rutile GeO2 in P42/mnm, Cu on Ge's site, charge -2, spin 1/2, about C2h symmetry, nucleus: Ge with 6 O at 1.80 to 1.93 Å, 2.83 Å from the atom with the most spin, mean of 2 alike
functional: hybrid DFT (HSE06)
remark: the isotropic part lacks core polarization
principal ⁷³Ge hyperfine value (smallest in size): 3.50 MHz
principal ⁷³Ge hyperfine value (middle in size): 3.60 MHz
principal ⁷³Ge hyperfine value (largest in size): 3.84 MHz

4H-CSi, complex formed by B at the C position and Ge at the Si position (BC–GeSi), 4H polytype, charge 0, spin 1/2, on the hexagonal site of Si and the quasi-cubic site of C, about C1 symmetry, nucleus: Ge with 3 C at 1.94 to 1.99 Å and 1 B at 2.01 Å, part of the defect, 2.01 Å from the atom with the most spin
functional: hybrid DFT (HSE06)
remark: the isotropic part lacks core polarization
principal ⁷³Ge hyperfine value (smallest in size): 4.97 MHz
principal ⁷³Ge hyperfine value (middle in size): 5.89 MHz
principal ⁷³Ge hyperfine value (largest in size): -16.9 MHz